DFT results

compound; space group; case; method; remark; result
wurtzite AlN; P6₃mc; nearest-neighbor Ca_Al–B_Al pair, charge -1, atom: Ca with 5 N at 2.20 to 2.77 Å, part of the defect; r2SCAN ΔSCF; such values missed their lab check, which had only other elements; "core-level Ca 2p binding-energy shift (relative to Ca on Al's site at charge -1) 0.25 eV; initial-state part of the Ca 2p shift (relative to Ca on Al's site at charge -1) 0.26 eV; final-state (screening) part of the Ca 2p shift (relative to Ca on Al's site at charge -1) -0.01 eV"
alpha-Al2O3; R-3c; Ca on Al's site next to Y on Al's site, charge -1, atom: Ca with 6 O at 2.06 to 2.34 Å, part of the defect; HSE06 ΔSCF on r2SCAN geometries; such values missed their lab check, which had only other elements; core-level Ca 2p binding-energy shift (relative to Ca on Al's site at charge -1) 0.08 eV